Computed values

At the GAM level, the (100) facet of Fe₄Pd₅ intermetallic (space group I4/mmm) (film 8.0 angstroms in thickness) shows a net magnetic moment of 1.57 μB/atom. According to GGA-PBEsol, V_Zr× in L12 ZrAl₃ (supercell of 32 atoms, under aluminum-rich conditions) has a formation energy of -0.13 eV. At the r2SCAN+D3(BJ) level, Nb substituting for W in TaWS4 (space group P-6m2) (1 in 4) shows a lattice constant a of 3.272 Å, a lattice constant c of 12.24 Å, a mean distance from the doped site to its 6 nearest neighbours of 2.458 Å and a change in volume per atom of 1.222 %. At the HSE level, the (110) facet of Mg₄MnPd₅ intermetallic (space group P4/mmm) (film 4.3 angstroms in thickness) (remark: not the ground state) shows a computed band gap of 0.00 eV.